Simulation summary

[r²SCAN] Cu2Ga2Se3S (space group #5), (110) facet, top layer S, then Ga, from the bulk band edges: electron affinity (EA) = 4.5 eV
[r²SCAN] Y3AlO6 (space group #148), (11-20) facet, top layer a half-occupied layer of O, then Y, from the bulk band edges: electron affinity (EA) = 0.2 eV
[r2SCAN+U] Ca6MoO8 (space group I4/mmm), (001) surface, ending in Ca2MoO4 over O, from the bulk band edges: electron affinity (EA) = 1.6 eV
[HSE] PbC2O4·2H2O (space group #62), (100) facet, top layer 2 O, then PbH2, from the bulk band edges: electron affinity (EA) = 2.4 eV
[r²SCAN] β-Sn2P2O7, (010) facet, top layer a half-occupied layer of O, then Sn, from the bulk band edges: electron affinity (EA) = 3.3 eV
[r2SCAN+rVV10] ordered Cd0.5Zn0.5Te (space group #8), (11-3) facet, top layer CdZnTe2, then CdZnTe2, from the bulk band edges: electron affinity (EA) = 4.0 eV
[HSE] MgAl2O4 (space group Cmcm), (001) surface, ending in MgO over O, from the bulk band edges: electron affinity (EA) = 0.3 eV
[r2SCAN+rVV10] LiNO3·3H2O (space group Cmcm), (110) surface, ending in H over OH, from the bulk band edges: electron affinity (EA) = 2.7 eV
[r²SCAN] cubic perovskite CsHgF3 (space group #221), (100) facet, top layer CsF, then HgF2, from the bulk band edges: electron affinity (EA) = 4.0 eV
[r²SCAN] Ga2GeO4 (space group #40), (100) facet, top layer a half-occupied layer of GeO, then O, from the bulk band edges: electron affinity (EA) = 3.2 eV
[r²SCAN] SrGa2As2 (space group #10), (001) facet, top layer Ga, then As and Sr, from the bulk band edges: electron affinity (EA) = 2.8 eV
[r²SCAN] SrTeO3 (space group #14), (100) facet, top layer O, then Te, from the bulk band edges: electron affinity (EA) = 1.5 eV